Calculations on the rhombohedral In3CrF6(12-32) surface (space group R-3, #148) (In-terminated, with F (out of InF2), F, InF (out of InF2), 2 F and F beneath, from the bulk band edges) with r2SCAN+U yield an EA of 3.6 eV.
With hybrid DFT (HSE06), we obtain for the complex formed by N at the O position and Si at the Ga position in monoclinic InGaZnO4 (space group P2/m, #10) (ordered arrangement of the alloy atoms) an association energy (N(O)^{•} + Si(Ga)^{•} → (N(O)-Si(Ga))^{••}, positive if bound) of 0.27 eV, an association energy (N(O)^{×} + Si(Ga)^{•} → (N(O)-Si(Ga))^{•}, positive if bound) of 0.02 eV and an association energy (N(O)′ + Si(Ga)^{•} → (N(O)-Si(Ga))^{×}, positive if bound) of 0.64 eV.
With hybrid DFT (HSE06), we obtain for the complex formed by Mg at the Si position and K in an interstitial position in quartz (SiO2) (space group P3_221, #154) (remark: the host may rearrange around Mg_Si–K_i(+1); Mg_Si–K_i(+1) may not be converged; the host may rearrange around Mg_Si(0)) an association energy (Mg(Si)^{×} + K(i)^{•} → (Mg(Si)-K(i))^{•}, positive if bound) of 1.91 eV.
Calculations on the hexagonal Co3GaGe2(0001) surface (space group P6/mmm, #191) (terminated by 2 Ge, with Co3Ga beneath and, on the other side, Co3Ga-terminated, with 2 Ge beneath) with DFT (r2SCAN) yield an average surface energy of 1.41 J/m² and an average tensile surface stress (τ11 + τ22)/2 of 2.8 N/m.
Calculations on the monoclinic Sm5Ir2(001) surface (space group C2/c, #15) (terminated by a half layer of Sm, with Sm and SmIr beneath) with DFT (r2SCAN) yield a mean of the two principal surface stresses (tension positive) of 1.0 N/m.
Calculations on the (100) surface of WO3 (space group Pbcm) (ending in half a plane of O over W, from the bulk band edges) with hybrid DFT (HSE06) yield an ionization potential of 8.7 eV.
With hybrid DFT (HSE06), we obtain for Cl at the O position in cristobalite-like BPO4 a trap level Et − Ev (1+/1-) of 5.55 eV and a trap depth Ec − Et (1+/1-) of 3.97 eV.
With DFT (r2SCAN), we obtain for the (101) surface of Co2B (space group I4/mcm) (ending in Co over B) a surface relaxation Δz of the outer Co atoms (relative to the slab center, outward positive) of -0.06 Å.
With DFT (r2SCAN), we obtain for the orthorhombic GaO(010) surface (space group Imm2, #44) (Ga-terminated, with 2 O beneath) an E − E_VBM of occupied surface states of 0.67 eV and a mean of the two principal surface stresses (tension positive) of -1.1 N/m.
Calculations on interstitial O in monoclinic Bi(HSeO3)(SeO3) (space group Cc, #9) (in the growth environment that most promotes this defect) with r2SCAN+rVV10 with HSE06 band edges (remark: further charges may be stable) yield a formation energy with the Fermi level at midgap of 0.88 eV.
With DFT (r2SCAN), we obtain for the beta-Zn2V2O7(010) surface (Zn-terminated, with 2 O beneath) a surface relaxation Δz of the outer Zn atoms (relative to the slab center, outward positive) of -0.33 Å.
With DFT (r2SCAN), we obtain for the tetragonal Ca3Ti2O7(100) surface (space group I4/mmm, #139) (Ca3Ti2O7-terminated, with Ca3Ti2O7 beneath, from the bulk band edges) an ionization potential of 5.1 eV.
With r2SCAN+rVV10 with HSE06 band edges, we obtain for F on S's site in Cs2Ba3Cu2Sb2S10 (space group C2/m) (site 8j at 0.17 0.26 0.23) a ZPL energy for hole capture by the -2 charge state of 1.58 eV, a lattice relaxation energy for hole capture by the -2 charge state of 0.70 eV, an average phonon energy for hole capture in charge state -2 of 13 meV, a Huang–Rhys factor S (lower bound, hole capture, q = -2) of 52.8, a classical barrier for nonradiative hole capture in charge state -2 of 0.28 eV and an emission maximum assuming radiative hole capture by a center of charge -2 of 0.89 eV.
Calculations on a random alloy of Hf2Ge0.5Ga0.5 (space group I4/mcm) with DFT (r2SCAN) yield a mixing energy per atom (ΔE_mix) of -10.1 meV per atom, a solid-solution interaction parameter W of -0.121 eV per shared site, a density ρ of 12.22 g/cm3 and an excess volume relative to Vegard's law of 0.0 %.
Calculations on the orthorhombic CaPdP2O7(001) surface (space group Imma, #74) (terminated by a half layer of Pd, with 2 O beneath) with DFT (r2SCAN) yield a surface relaxation Δz of the outer Pd atoms (relative to the slab center, outward positive) of -1.43 Å.
Calculations on the orthorhombic K2CuNbS4(010) surface (space group Fddd, #70) (terminated by 2 S, with K2CuNb beneath) with r2SCAN+rVV10 yield a surface energy per unit area of 0.4 J/m².
With DD-RSH-CAM, we obtain for interstitial O in ζ-Nb2O5 a ZPL energy for hole capture by the 0 charge state of 2.58 eV, a lattice relaxation energy for hole capture by the 0 charge state of 1.48 eV, an emission maximum assuming radiative hole capture by a center of charge 0 of 1.09 eV and an emission FWHM at 300 K for hole capture in charge state 0 of 0.83 eV.
Calculations on the complex formed by Mg at the Hf position and Si at the Hf position in baddeleyite-type HfO2 with DFT (r2SCAN) (remark: some electrons of Mg_Hf–Si_Hf(-3) may be the host's own) yield a trap level Et − Ev (2-/3-) of 4.17 eV.
With r2SCAN with HSE06 band edges, we obtain for Ca at the Cs position in orthorhombic CsOH·2H2O (space group Pca2_1, #29) (under growth conditions most conducive to the defect, on the 4a site at (0.15, 0.4, 0.39)) (remark: further charges may be stable) a formation energy with the Fermi level at midgap of 1.43 eV.
With hybrid DFT (HSE06), we obtain for the complex formed by Zr at the Y position and H in an interstitial position in C-type Y2O3 an association energy (Zr(Y)^{•} + H(i)^{•} → (Zr(Y)-H(i))^{••}, positive if bound) of -0.26 eV, an association energy (Zr(Y)^{•} + H(i)′ → (Zr(Y)-H(i))^{×}, positive if bound) of 0.29 eV, an association energy (Zr(Y)^{×} + H(i)′ → (Zr(Y)-H(i))′, positive if bound) of 0.14 eV and an association energy (Zr(Y)′ + H(i)′ → (Zr(Y)-H(i))′′, positive if bound) of -0.05 eV.
Calculations on the hexagonal Sc4SbS3(10-10) surface (space group P6_3/mmc, #194) (Sc2SbS2-terminated, with Sc4S2 beneath) with DFT (r2SCAN) yield a mean of the two principal surface stresses (tension positive) of 0.9 N/m.
With hybrid DFT (HSE06), we obtain for Ta at the La position in hexagonal La2O3 (space group P-3m1, #164) (remark: further charges may be stable) a trap level Et − Ev (3-/4-) of 4.88 eV and a trap depth Ec − Et (3-/4-) of 0.40 eV.
With hybrid DFT (HSE06), we obtain for Al on Zr's site next to N on O's site in monoclinic ZrO2 (space group P21/c) (remark: the host may rearrange around Al_Zr–N_O(0)) a metastable trap level Et − Ev (1+/0) of 2.16 eV, a metastable trap depth Ec − Et (1+/0) of 3.05 eV, a metastable trap level Et − Ev (0/1-) of 2.81 eV and a metastable trap depth Ec − Et (0/1-) of 2.40 eV.
With hybrid DFT (HSE06), we obtain for the rhombohedral La2MgRuO6(10-11) surface (space group R-3, #148) (Mg-terminated, with O beneath, from the bulk band edges) an EA of 1.1 eV.